Simulation summary

RPBE//r2SCAN+rVV10 run on clean Ru(0001) surface after uptake of 4.0 Cl atoms/nm², reaction Cl(g) → Cl(surface), 0.76 nm² surface cell (remark: r2SCAN+rVV10 missed its lab check) finished: mean differential reaction energy over the range from zero to this coverage = -3.32 eV